DFT results

At the r²SCAN+rVV10 level, the reaction MoF6 → MoF5* + F* at a full inhibitor layer of butanal (bound by butanal → C4H7O* + ½ H2; 4.0 per nm²), less one molecule per cell, on bare W(110) slab (supercell area of 1.48 nm²) shows a Mo–F distance between the reacting atoms in the transition state of 2.48 Å, a Mo–W distance between the reacting atoms in the transition state of 3.77 Å and a F–W distance between the reacting atoms in the transition state of 3.09 Å.